Calculated properties

norsethite BaMg(CO3)2 (space group #167), Al atom occupying a Mg lattice site (Al_Mg)
functional: r2SCAN with HSE06 band edges
remark: further charges may be stable
no. of unpaired e⁻ (charge +1): 0.00
no. of unpaired e⁻ (charge 0): 1